Computed values

Q: What does r²SCAN+SOC give for neutral interstitial H in Pd2InO4 (I41/a) (28-atom supercell)?
A: The DOS within ~0.4 eV of EF is 0.185 states/eV per atom.

Task: estimate the PBEsol result for a neutral Cr antisite on the P site in LaCrP2O8 (P-3) (relative to the pure elements, supercell of 36 atoms).
Answer: formation energy 2.59 eV

Task: estimate the PBEsol result for the 6R-calcium disilicide (11-20) surface (R-3m) (film 5.8 angstroms in thickness).
Answer: DOS within ~0.2 eV of EF 0.458 states/eV per atom

Task: estimate the HSE06 result for the SrRhZn (010) surface (Pnma) (film 9.0 angstroms in thickness).
Answer: calculated band gap 0.00 eV

Task: estimate the LDA result for a sheet of W2S3Te (P2/m) (1 layer) (remark: doubtful: it includes the strain energy of another functional's geometry).
Answer: E_f -0.75 eV per atom

Task: estimate the LDA result for a substitutional Ge impurity at the Al site in NiCu2Al (I4/mmm) (20% Ge-doped).
Answer: DOS within ~0.4 eV of EF 0.419 states/eV per atom

Task: estimate the LDA result for the (010) surface of Ba2In (Pnma) (5.8 Å film).
Answer: workfunction 2.06 eV

Q: What does PBEsol give for the WNi3Zn2 (110) surface (P4/mmm) (film 11.3 angstroms in thickness)?
A: The workfunction is 4.65 eV.

Task: estimate the HSE06 result for Se substituting for S (next to 3 Hg and 1 Zn) in HgZn3S3Te (P3m1) (1 in 12).
Answer: calculated max. energy gap near EF 0.773 eV and calculated occupied-unoccupied gap 0.773 eV

Task: estimate the PBEsol result for a neutral vacancy on the Ta sublattice in TaNbW2 (Fm-3m) (relative to the pure elements, supercell of 32 atoms).
Answer: formation energy 5.14 eV

Task: estimate the HSE06 result for a neutral Mg antisite on the Ga site in SrMg2AuGa (I4mm) (25-atom supercell).
Answer: DOS within ~0.4 eV of EF 0.462 states/eV per atom

Task: estimate the PBEsol result for a neutral Sb antisite on the Bi site in BaZnBiSb (C2/m) (32-atom supercell).
Answer: DOS within ~0.4 eV of EF 0.246 states/eV per atom

Task: estimate the r2SCAN result for the (101) surface of MoSi2-type Au2Al (I4/mmm) (9.3 Å film).
Answer: calculated band gap 0.00 eV
Experimentally, bulk Au2Al (phase not stated) has a band gap of 0 eV (metallic, no gap).

Q: What does PET-OMat-S (machine-learned potential) give for the Sc2Sb (101) surface (P4/nmm) (film 14.7 angstroms in thickness)?
A: The surface energy σ is 1.25 J m⁻².

Task: estimate the r²SCAN+D3(BJ) result for an atomically thin sheet of TaMo3ReS10 (Cm) (1 ML).
Answer: calculated band gap 0.65 eV

Task: estimate the rev-vdW-DF2 result for a neutral vacancy on the P sublattice in B6N5P (Pmm2) (relative to the pure elements, supercell of 48 atoms) (remark: doubtful: it includes the strain energy of another functional's geometry).
Answer: formation energy 0.62 eV

Task: estimate the HSE06 result for the VNiGe (110) surface (Pnma) (film 4.6 angstroms in thickness).
Answer: DOS within ~0.2 eV of EF 0.308 states/eV per atom

Task: estimate the HSE06 result for a substitutional P impurity at the Al site in Rh2O3(II)-type aluminum oxide (1/16 substitution).
Answer: cell parameter a 7.038 Å, b-axis length 4.792 Å, lattice parameter c 5.006 Å, mean distance between the dopant and its 6 nearest neighbours 2.108 Å and ΔV_atom/V_atom 1.999 %

Task: estimate the HSE06 result for the (001) surface of BaIr4Si4 (I4/m) (6.1 Å film).
Answer: DOS within ~0.2 eV of EF 0.492 states/eV per atom

Task: estimate the HSE12s result for the MgPd3P (010) surface (P21/m) (film 5.9 angstroms in thickness) (remark: doubtful: it includes the strain energy of another functional's geometry).
Answer: surface energy σ 1.01 J m⁻²

Task: estimate the PBEsol result for the FeCo2 (001) surface (C2/m) (film 4.0 angstroms in thickness).
Answer: workfunction 4.91 eV

Task: estimate the HISS result for the LaNbPO (100) surface (P4/nmm) (film 12.0 angstroms in thickness) (remark: doubtful: it includes the strain energy of another functional's geometry).
Answer: surface energy σ 1.48 J m⁻²

Task: estimate the PBEsol result for TiCo4Cu (F-43m).
Answer: cell parameter a 6.505 Å, volumetric mass density 8.376 g/cm^3, ⟨dNN⟩ 2.428 Å and mean separation ⟨d⟩ between copper and its 16 closest neighbors 2.726 Å

Q: What does r2SCAN give for the VNi2Ga (110) surface (P4/mmm) (film 5.6 angstroms in thickness)?
A: The DOS within ~0.2 eV of EF is 0.941 states/eV per atom.